DFT results

compound & symmetry & system & theory & remark & result & measured \\
\hline
the gas-phase dissociative electron attachment e⁻ + PCl2(OtBu) → PCl2 + OtBu⁻ & - & - & PBE0-D3(BJ)//ωB97X-D3(BJ) & not checked against measurements & thermochemical threshold Eth(0 K) 1.83 eV & - \\
Si substituting for Ru at the Σ3 (112)[1-10] symmetric tilt grain boundary in RuAl with the CsCl structure & - & area per solute atom of 0.87 nm² & RPBE & not checked against measurements & Rice-Wang change in work of separation per solute atom, solute at its most stable site on either fracture surface (negative if embrittling) -2.05 eV & - \\
bare a-InGaZnO4 surface & - & surface Zn atom (bonded to 3 O, and to Cl of the adsorbate; 1.7 Å below the adsorbate-free surface's top heavy atom) beside reacted BCl3 (split into BCl2 (on O and Zn) and Cl (on Ga)), 0.86 nm⁻² coverage & PBEsol ΔSCF on r2SCAN+rVV10 geometries & its lab check passed, but had no case like this; one small patch, and a learned potential made the glass; other products may be lower & Zn 2p3/2 CLS relative to the substrate component 0.51 eV & - \\
wurtzite CoO(0001) with 5.7 bridging OH per nm² (a model of cobalt's native oxide) & - & reaction Mo(NMe2)4 → Mo(NMe2)3* + NMe2* (with further changes of bonds; Mo(NMe2)4 = tetrakis(dimethylamido)molybdenum), 1.40 nm² cell & r2SCAN+rVV10 & other bonds change too & Mo–O bond length of the newly formed bond in the product 2.22 angstrom; N–Co bond length of the newly formed bond in the product 2.08 angstrom & - \\
unsupported 8-cation-layer (101) slab cleaved from ferroelectric o-ZrO2 (Pca21) & - & P ∥ c, 4 H2O(ads) per face and 1 H⁺ transferred (+ face → − face) per 37 Å² cell & r2SCAN+rVV10 & not checked against measurements & mean cation–anion bond length in cation layer 7 (numbered from the positively polarized face) 2.147 angstrom; mean cation–anion bond length in cation layer 8 (numbered from the positively polarized face) 2.143 angstrom & - \\
gas-phase reaction AlH2(acac) → AlH(CH3C(O)CHC(CH2)O) + H2 & - & acac: acetylacetonate & PBE0-D3(BJ) & the same calculation in ωB97M-V missed its lab check on main-group barriers & activation enthalpy at 298 K (one step) 184.9 kJ mol⁻¹; Eyring activation entropy at 298 K and 1 bar (single step) -17 J/(mol K) & - \\
SiH4* → SiH3* + H* on Rh(111) precovered with 4.0 Cl/nm² & - & A = 1.01 nm² & r2SCAN+rVV10//rev-vdW-DF2 & the same calculation in rev-vdW-DF2 missed its lab check on clean surfaces' barriers; any barrier to entering the layer is left out; no saddle was found on the path; the slab's lower magnetic state isn't used; further bonds break past the saddle & energy of the highest point on the proposed path relative to the gas-phase reactant -0.52 eV & - \\
bare molybdenum(110) & - & full inhibitor layer of butanethiol (bound by BuSH → C4H9S* + ½ H2), 5.9 molecules per nm² in a 1.54 nm² surface cell & r2SCAN+rVV10 & this method missed its lab check on layers' densities and losses & average ΔE of reaction per molecule -2.71 eV; reaction energy of putting back the most weakly held molecule -2.35 eV & - \\
p(2×2) asymmetric-dimer phase of clean Si0.5Ge0.5(100) & - & O atom (in ClMoO2; bonded to Mo, and to Si of the surface) of reacted MoO2Cl2 (split into ClMoO2 (on Ge and Si) and Cl (on Si)), 0.82 nm⁻² coverage & PBEsol ΔSCF on r2SCAN+rVV10 geometries & its lab check passed, but had no case like this; one random arrangement of the alloy; other products may be lower; less sure, as electrons probably drifted into a level that the hole pulls down & O 1s binding energy (referenced to the vacuum level of the adsorbate-free surface, calibrated to one measured line) 535.98 eV & - \\
the fcc Rh(111) / 7 atomic planes of bcc Ta(110) / fcc Rh(111) junction & - & listed from the bottom up, matched at 11:9:11 surface cells, strained by up to 0.4%, each crystal's close-packed rows turned from the last one's by 5° then 5°, the two leads aligned & DFT (r2SCAN) & an idealized interface & interlayer distance between Ta and the upper Rh 2.21 angstrom; separation of the closest Ta–Rh atom pair across the boundary between the Ta and the upper Rh 2.59 angstrom & - \\
gas-phase reaction SiCl3(acac) → SiCl3 + acac & - & acac: acetylacetonato & a collision-limit estimate on r2SCAN-D4//PBE0-D3(BJ) & not checked against measurements & log10(k∞,max/s⁻¹) at 200 °C -21.3; log10(k∞,max/s⁻¹) at 300 °C -13.9; log10(k∞,max/s⁻¹) at 400 °C -8.8 & - \\
hydrogenated amorphous silicon carbonitride (SiCN:H) with 39% H (modelled as Si36N22C28H54) & - & reaction Si-CH3 + CH3OH → Si-OCH3 + CH4 of one molecule with one Si-CH3 bond, at one 1.87 Å bond picked for a low transition state, with the attacked Si bonded to 2 N and 2 C, and the leaving C to 3 H and 1 Si at angles of 109°, 110° and 114° to the bond & r2SCAN+rVV10 & this method missed its lab check on reaction energies; the glass is a bond-switching model & E(reacted glass) + E(gas-phase by-product) − E(pristine glass) − E(gas-phase reactant) -1.56 eV & - \\
H-covered Ge(001)-2×1, with its top layer of Si & - & band of the bend of SiH bonded to two Ge (the higher in wavenumber of 2 such; one mode per cell) at the reacting site after the step H* + H* → H2(g) (with both atoms from the first of two neighbouring top atoms that aren't dimerised (SiH-H and SiH-H); each site atom also has an outer H), 2.6 nm² cell & DFT (PBEsol) & not checked against measurements; the product may have lower forms & IR intensity per cell with the field normal to the surface 0.0 km/mol & - \\
Al single atom on pristine GaS monolayer, free-standing & - & - & HSE06+rVV10 on r2SCAN+rVV10 geometries & the same calculation in r2SCAN+rVV10 missed its lab check & −ΔE_ads at the most stable site, relative to the free atom 0.89 eV; energy of the transition state for crossing the sheet, with the free atom as zero 0.35 eV & - \\
Al(112) surface & Fm-3m & vicinal to (111), no surface reconstruction & r2SCAN+rVV10 on rescaled PBEsol geometries & not checked against measurements & surface energy per unit area 1.27 J m⁻² & Al (fcc, Fm-3m): mean surface energy 1.14 J/m² \\
aqueous-phase scission of the titanium–oxygen bond in Ti(OH)2F-OTi(OH)3 (a molecular model for TiO2) by H3PO4 & - & 3 additional explicit water molecules, 1 M etchant, pathway in which the metal first binds the incoming group & r2SCAN-D4/SMD//B3LYP-D4 & this method missed its lab check; no saddle was found, so a constrained structure stands in for it; includes the metal's uptake of water; the metal may hold too few waters; forms with a further bridge, which can be much lower, were left out & G_rel of the 3rd TS (Ti-O bond-breaking step, T = 25 °C, zero at isolated reactants) 3.1 kJ mol⁻¹ & - \\
gaseous Te(OH) & - & - & PBE0-D3(BJ) & - & Te-O internuclear separation (center-ligand) 1.952 angstrom; intrinsic atomic orbital partial charge on the central tellurium 0.37 e; central-atom Te charge from Bader charge analysis 0.52 e & - \\
non-crystalline Ga-Zn oxide of metal composition Ga:Zn = 5:1 & - & Ga atom (bonded to 5 O at 1.82 to 2.17 Å), pristine structure from quench run 1 & r2SCAN with semicore states & such values missed their lab check; a learned potential made the glass & C_Q (e²qQ/h) of ⁷¹Ga -18.7 MHz & - \\
amorphous SiO2 with 4.1 OH groups/nm² & - & C atom (in C2H6Al; bonded to 3 H and Al; one of 2 alike) of reacted AlHMe2 (split into C2H6Al (on O) and H (on Si)), 0.69 nm⁻² coverage & r2SCAN ΔSCF on r2SCAN+rVV10 geometries & not checked against measurements; one small patch, and a learned potential made the glass; the surface is metastable, as it has a lower form; other products may be lower & core-level C 1s binding-energy shift (relative to C bonded to 3 H and Al in gaseous AlHMe2) -0.86 eV; initial-state part of the C 1s shift (relative to C bonded to 3 H and Al in gaseous AlHMe2) -0.09 eV; final-state (screening) part of the C 1s shift (relative to C bonded to 3 H and Al in gaseous AlHMe2) -0.77 eV & - \\
β-Ga2O3 & C2/m & Cu on Ga's site, octahedral Ga site, neutral, 2 unpaired electrons, averaged over directions & HSE06 (partly with r2SCAN force constants) + T-matrix and Boltzmann transport & the same calculation in r2SCAN missed its lab check; leaves out scattering by the defect's spin or reorientation & defect concentration for a 10% reduction in lattice thermal conductivity at 300 K 5.8e+20 cm^-3 & - \\
H2O on clean TaC(100) & - & molecular adsorbate, areal density 0.78 nm⁻² & r2SCAN+rVV10 & - & total Bader charge summed over the adsorbate atoms, net of nuclear charge 0.01 e; ΔΦ -0.31 eV & - \\
H/Si(110) at a coverage of one H on every top-layer Si atom & - & etch step (*Si)(*SiH)2SiH + Cl2(g) → (*Si)(*SiH)2SiCl + HCl(g) (Cl2 replacing H), in-plane cell area of 1.25 nm² & r2SCAN+rVV10 & its k-points omit Γ, so the gap may be too wide & E_HOMO − E_vac of the slab before reaction -5.31 eV; lowest unoccupied level of the slab relative to the vacuum level before reaction -3.23 eV; highest occupied orbital energy ε_HOMO of the slab relative to E_vac (post-step, any volatile product removed) -5.47 eV; lowest unoccupied eigenvalue of the reacted slab, referenced to the vacuum level, with no gas-phase products present -3.39 eV & - \\
zinc-blende GaSb & F-43m & Ge(Sb) center, N_defect = 1e20 cm^-3, charge state -1, free-carrier scattering omitted & PBEsol (partly with r2SCAN force constants) + T-matrix and Boltzmann transport & the same calculation in r2SCAN missed its lab check on dopants that give free carriers; the defect's scattering is probably a little low; the host's gap nearly or wholly closes in this functional & κ_lat at 300 K with boundary scattering (L = 20 nm) 3.81 W/m-K; κ_lat at 300 K with boundary scattering (L = 100 nm) 8.35 W/m-K; κ_lat at 300 K with boundary scattering (L = 1000 nm) 16.8 W/m-K & - \\
clean GaN (10-10) & - & reaction N2H4(g) → NH2* + NH2* (dissociative adsorption; NH2 goes to the Ga atom and NH2 to the N atom) at two top atoms that surface each other across a trough (bare Ga and bare N), surface supercell of 1.32 nm² & transition-state theory on r2SCAN+rVV10 & this method missed its lab check on barriers & base-10 logarithm of the per-site rate (s⁻¹, per free site) of barrier crossing from the gas at 1 Torr and 700 °C 0.7; base-10 logarithm of the per-site rate (s⁻¹, per free site) of barrier crossing from the gas at 1 Torr and 900 °C 1.0; base-10 logarithm of the per-site rate (s⁻¹, per free site) of barrier crossing from the gas at 1 Torr and 1100 °C 1.3; log10 of the rate constant in s⁻¹ from the adsorbed state at 700 °C 2.1; log10 of the rate constant in s⁻¹ from the adsorbed state at 900 °C 4.3; log10 of the rate constant in s⁻¹ from the adsorbed state at 1100 °C 5.8 & - \\
S substituting for Si at the Σ9 (221)[1-10] symmetric tilt grain boundary in fluorite CoSi2 & - & solute coverage 0.79 atoms/nm² & DFT (r2SCAN) & not checked against measurements & E_seg (best site, relative to the matching site in bulk CoSi2, negative if bound) -0.81 eV & - \\
4H-SiC & - & Rh(i) center, total magnetic moment 2 μB for q = +1 and 1 μB for q = 0, metastable configuration at q = +1 & hybrid DFT (HSE06) & such values missed their lab check & reorganization energy in charge state +1, from the optimized geometry of charge state 0 0.47 eV; S (q = +1, from the q = 0 geometry) 18; effective phonon energy at charge +1, +1/0 configuration coordinate 22 meV; reorganization energy in charge state 0, from the optimized geometry of charge state +1 0.67 eV; S (q = 0, from the q = +1 geometry) 15; effective phonon energy at charge 0, +1/0 configuration coordinate 41 meV & - \\
clean InP(110) surface with an adsorbed Cu_4 cluster & - & no chemical reaction with the support & HSE06+D3(BJ)//r2SCAN+rVV10 & the same calculation in r2SCAN+rVV10 missed its lab check; an atom lies within the surface; rests on an intact structure that is metastable against reacting with the surface & energy of the heaped or upright form less the flat-lying form -0.52 eV & - \\
SrTiO3 perovskite with 2 Na on Sr sites and 1 oxygen vacancy per 4 f.u. & - & lowest-energy configuration found, relaxed at zero stress, space group Cm, pseudocubic axes a ≤ b ≤ c, single domain, clamped, 0 K & DFT (PBEsol) & the same calculation in r2SCAN+rVV10 missed its lab check; omits the quantum motion that keeps real SrTiO3 non-polar & lowest principal value of the static dielectric constant κ 19.5; second-largest eigenvalue of the total (electronic + ionic) dielectric tensor 20.7; max. principal static k-value 44.9 & - \\
aqueous conversion of [VO2(H2O)4]⁺ (distorted octahedral, singlet) to [VO(OH)2(H2O)]⁺ (tetrahedral, singlet) & - & reaction balanced with liquid water & LC-ωPBE-D3(BJ)/SMD//B3LYP-D4 with no outer waters & not checked against measurements & standard Gibbs energy difference (products − reactants) at 25 °C 8.6 kJ mol⁻¹ & - \\
cubic diamond (C) & - & O(C) center, N_defect = 1e20 cm^-3, charge state -2, free-carrier scattering omitted & PBEsol (partly with r2SCAN force constants) + T-matrix and Boltzmann transport & the same calculation in r2SCAN missed its lab check on dopants that give free carriers; from a small supercell, whose images affect the defect strongly & κph at T = 200 K 1360 W/m-K; κph at T = 400 K 522 W/m-K; κph at T = 600 K 423 W/m-K & - \\
post-reaction complex for the gas-phase ligand metathesis Co(CH2CHCH2)(CO)3 + SiH2Cl2 → CoH(CO)3 + SiHCl2CH2CHCH2 & - & S = 0 & PW6B95-D3(BJ)//ωB97X-D3(BJ) & not checked against measurements & enthalpy minus the summed enthalpies of the isolated reactants, all at 298 K -31.8 kJ mol⁻¹ & - \\
hydroxylated α-Al2O3(0001) slab carrying 15.3 bridging OH groups per square nanometer of surface & - & C atom (in C12H27HfO3; bonded to O and 3 C; one of 3 alike) of the adsorbed product of the step O-H* + Hf(OtBu)4 → O-Hf(OtBu)3* + tBuOH, 0.73 nm⁻² coverage & r2SCAN on r2SCAN+rVV10 geometries & the product may have lower forms & C Bader charge (ground state) 0.61 e; net Bader charge of the core-ionized carbon atom, core-hole charge included -0.51 e; number of electrons gained by the adsorbate on core-hole formation from Bader analysis, which overestimates the charge transfer 0.11; difference between the highest and lowest initial-state C 1s shifts of like atoms 0.28 eV & - \\